Crystal & Case & Functional & Remark & Bader charge of the attacked As [e] & Bader charge of the leaving As [e] & Bader charge of the molecule's Cl [e] & Bader charge of the transferred H [e] \\
\hline
As$_{2}$Se$_{3}$ with an amorphous structure & reaction As-As + HCl → As-Cl + H-As of one molecule with one As-As bond, at one 2.53 Å bond picked for a low product, with the attacked As bonded to 2 Se and 1 As, and the leaving As to 1 Se and 2 As at angles of 85° and 95° to the bond, at the transition state & r²SCAN+rVV10 & a learned potential made the glass & 0.62 & 0.20 & -0.55 & 0.10 \\